Calculated properties

Q: What does PBEsol give for a (110)-oriented film of intermetallic Sr4RhAg2 (thickness ≈ 13 Å, indices referred to the ordered cell, Ca substituted for the outermost Sr)?
A: The average DOS within approximately ±0.2 eV of the Fermi level is 0.677 states/eV per atom.